When an In atom (neighbours O at 2.01, 2.11, 2.14, 2.16, 2.29 and 2.45 Å; nearest metal Ga at 3.10 Å; 2.45 Å from the defect) at an O vacancy (charge +2; the missing O was bonded to 1 In and 2 Ga; nearest metals Ga at 1.9 Å, In at 2.5 Å, Ga at 2.7 Å, In at 3.4 Å and Ga at 3.5 Å) in amorphous ternary oxide containing indium and gallium in a mole ratio of 1 to 1 is calculated with r²SCAN (remark: such values missed their lab check, which had only other elements; a learned potential made the glass; includes a lasting rearrangement of the glass; the sign means little, as η is near 1), the quadrupole coupling C_Q of ¹¹⁵In is 288 MHz and the field-gradient asymmetry η is 0.99. When a surface Mo atom (bonded to H and 10 Mo, and to 2 C of the adsorbate; 0.1 Å above the adsorbate-free surface's top heavy atom; one of 2 alike) beside the adsorbed product of the step ZnEt* → Zn* + Et* (earlier: ZnEt2 dissociates at its bond to Et) on bare Mo(110) (coverage 0.89 per nm²) is calculated with r2SCAN ΔSCF on r2SCAN+rVV10 geometries (remark: its lab check passed, but had no case like this; the product may have lower forms), the core-level Mo 3d5/2 binding energy (from the Fermi level, calibrated to one measured line) is 227.87 eV, the core-level Mo 3d5/2 binding-energy shift (relative to the substrate's own line) is -0.03 eV, the initial-state part of the Mo 3d5/2 shift (relative to the substrate's own line) is 0.04 eV and the final-state (screening) part of the Mo 3d5/2 shift (relative to the substrate's own line) is -0.07 eV. We ran r2SCAN on r2SCAN+rVV10 geometries on a surface O atom (bonded to 2 Ga, and to Al of the adsorbate; 0.4 Å below the adsorbate-free surface's top heavy atom) beside intact adsorbed AlMe2Cl on bare amorphous InGaZnO4 (coverage 0.86 per nm²) (remark: one small patch, and a learned potential made the glass; at best metastable, as a reacted form is lower) and found that its Bader charge of O (ground state) is -1.39 e and its Bader charge of O (with the core hole, counting its charge) is -0.84 e. When the Al(CH$_{3}$)$_{3}$Cl* → Al(CH$_{3}$)$_{2}$Cl* + CH$_{3}$* reaction on aluminum-terminated γ-TiAl(110) is calculated with optB88-vdW//rev-vdW-DF2 (remark: this method puts whole depositions too far uphill), the reaction energy (each species adsorbed separately) is -0.41 eV. When the gas-phase reaction GeMe3(NHEt) → GeMe3 + NHEt is calculated with a collision-limit estimate on CCSD(T)//PBE0-D3(BJ) (remark: not checked against measurements), the log10 of an upper bound on the high-pressure rate constant in s⁻¹ (200 °C) is -19.4, the log10 of an upper bound on the high-pressure rate constant in s⁻¹ (300 °C) is -12.6 and the log10 of an upper bound on the high-pressure rate constant in s⁻¹ (400 °C) is -7.9. When the reaction O-H* + Hf(NMe2)4 → O-Hf(NMe2)3* + HNMe2 (Hf(NMe2)4 = tetrakis(dimethylamido)hafnium) at a full inhibitor layer of butylphosphonic acid (bound by BuPO3H2 + OH* → PC4H10O3* + H2O; 3.3 per nm²), less one molecule per cell, on amorphous HfO$_{2}$ with 6.7 OH per 100 Å² of surface (1.19 nm² cell, gas at 10 Pa) is calculated with transition-state theory on HSE06-D3(BJ)//r2SCAN+rVV10 (remark: not checked against measurements; one patch of a glass that a learned potential made; other bonds change too; with estimated vibrations), the log10 of the reverse rate constant in s⁻¹ (250 °C) is -1.6. We ran HSE on the Te$_{Si}$–Vac$_{Si}$ complex in silicon (charge +1, spin 1/2, about Cs symmetry, nucleus: Si with 4 Si at 2.35 to 2.36 Å, 3.83 Å from the atom with the most spin, mean of 2 alike) (remark: the isotropic part lacks core polarization) and found that its isotropic ²⁹Si hyperfine coupling a is -26.8 MHz and its axial ²⁹Si hyperfine coupling b (A∥ = a + 2b) is -5.01 MHz. We ran a collision-limit estimate on r2SCAN-D4//PBE0-D3(BJ) on the gas-phase reaction TeMe(NMe2) → TeMe + NMe2 (remark: not checked against measurements; spin-orbit coupling is treated only roughly) and found that its log10 of an upper bound on the high-pressure rate constant in s⁻¹ (200 °C) is 2.6, its log10 of an upper bound on the high-pressure rate constant in s⁻¹ (300 °C) is 5.4 and its log10 of an upper bound on the high-pressure rate constant in s⁻¹ (400 °C) is 7.3.